compound & space group & case & theory & atomic volume [Å^3/atom] \\
\hline
tetragonal Ni3Al5 & P4/mmm & ε_biax = +2% in the (001) plane & PBEsol & 12.8 \\